DFT results

h-boron nitride, C_{N}-C_{N} pair, at the measured lattice, charge +1, spin 1/2, about C2v symmetry, nucleus: N with 3 B at 1.42 to 1.46 Å, 2.56 Å from the atom with the most spin
functional: PBEsol on HSE06 geometries
¹⁴N Fermi contact hyperfine constant: 2.18 MHz
¹⁴N anisotropic hyperfine constant b (A∥ = a + 2b): 5.85 MHz
C_Q(¹⁴N): 1.27 MHz
Voronoi spin population of the atom: 0.113 electrons

w-aluminum nitride, Sc_{Al}-Ca_{Al} pair, charge 0, spin 1/2, about C1 symmetry, nucleus: N with 4 Al at 1.86 to 1.90 Å, 2.79 Å from the atom with the most spin
functional: DFT-HSE06
¹⁴N Fermi contact hyperfine constant: 3.61 MHz
¹⁴N anisotropic hyperfine constant b (A∥ = a + 2b): 3.16 MHz
C_Q(¹⁴N): 0.09 MHz
Voronoi spin population of the atom: 0.054 electrons
PAW-sphere s spin population of the atom: 0.002 electrons
PAW-sphere p spin population of the atom: 0.041 electrons

wurtzite gallium nitride, Au_{i} center, charge 0, spin 1/2, about C1 symmetry, nucleus: N with 4 Ga at 1.93 to 1.98 Å, 3.08 Å from the atom with the most spin
functional: r2SCAN on HSE06 geometries
remark: in a test radical the isotropic part was over 25% off the all-electron value
¹⁴N Fermi contact hyperfine constant: 27.9 MHz
¹⁴N anisotropic hyperfine constant b (A∥ = a + 2b): 2.55 MHz